Computed values

When RbMg₄Sb₂As (#123) is calculated with r2SCAN+rVV10, the electrons per atom (filled shells, Rb 4p) is 6.0, the band centre from the valence band top (filled shells, Rb 4p) is -11.36 eV, the electrons per atom (filled shells, Sb 5s) is 1.8, the band centre from the valence band top (filled shells, Sb 5s) is -8.39 eV, the electrons per atom (filled shells, Sb 5p) is 4.8 and the band centre from the valence band top (filled shells, Sb 5p) is -1.31 eV.